[B2GP-PLYP-D3(BJ)//ωB97X-D3(BJ)] gas-phase dissociation YCp3 → YCp2 + Cp (remark: not checked against measurements): bond dissociation energy D_0 = 4.24 eV
[r2SCAN+rVV10 on rescaled r2SCAN geometries] Rh (Fm-3m), N migration by the interstitial mechanism (remark: the same calculation in r2SCAN missed its lab check on diffusivities): migration barrier for 3D diffusion without ZPE correction = 1.28 eV, 3D diffusion barrier with r2SCAN zero-point correction = 1.28 eV
[RPBE//rev-vdW-DF2] CH3CH(CH3)C(CH3)CH3 adsorbed on the Ru(10-15) surface (remark: the same calculation in rev-vdW-DF2 missed its lab check): E_f (vs. CH4(g), H2(g)) = 4.97 eV
[RPBE//rev-vdW-DF2] adlayer of dmap on Al-terminated θ-CuAl2(001), 1.46 nm² cell, dmap: 1-dimethylamino-2-propoxide (remark: not checked against measurements; the surface itself rearranges; may be far too high, as forms that rebuild the surface were set aside): average formation energy per adsorbate at a coverage of 4.8 nm⁻², relative to gas-phase CH4, H2O, NH3 and H2 = 6.27 eV